Calculated properties

When the Pd$_3$Au$_3$Zn$_2$Al$_4$ (11-20) surface (P-3m1, #164) is calculated with DFT-r2SCAN, the surface energy γ is 1.03 J m⁻².